DFT results

Ir_2 on α-cristobalite SiO₂(101) with 4.9 F/nm² by r2SCAN+rVV10 (remark: this method missed its lab check; reactions weren't searched for, so a lower one may exist) => energy of a form that breaks surface bonds, relative to the lowest intact form -0.80 eV
5-atom Ru cluster on the Co(0001) surface by RPBE (remark: the same calculation in r2SCAN+rVV10 missed its lab check; reactions weren't searched for, so a lower one may exist) => energy of a form that breaks surface bonds, relative to the lowest intact form 0.06 eV